Computed values

Task: estimate the r2SCAN meta-GGA result for SrCaRhAgN (space group Pmmm).
Answer: calculated density 5.653 g/cm^3, mean nearest-neighbour distance 2.441 Å, average distance from Ca to its 2 nearest neighbors 2.559 Å and average distance from Sr to its 2 nearest neighbors 2.666 Å

Task: estimate the r2SCAN meta-GGA result for ScGa11Ge6O30 (space group P1).
Answer: calculated density 5.359 g/cm^3, mean nearest-neighbour distance 1.817 Å, unit-cell edge length a 7.249 Å, unit-cell parameter b 7.276 Å, cell length c 10.17 Å and average distance from Sc to its 6 nearest neighbors 2.085 Å